Computed values

According to PBEsol, LiHf2Cl6 (P-31m) (at 1 GPa) has a N(E) within ~0.2 eV of EF of 0.748 states/eV per atom. According to PBEsol+DMFT, CuIn2Ni2Sn (P3m1) has a calculated VBM–CBM gap of 0.00 eV. According to r2SCAN, PdV5 (P4/mmm) (under biaxial strain of +1.6% in the (001) plane) has an atomic volume of 13.8 Å^3/atom. At the r2SCAN level, CaGeAs2O8 (C2/m) shows an effective mass of electrons of 0.45 m0.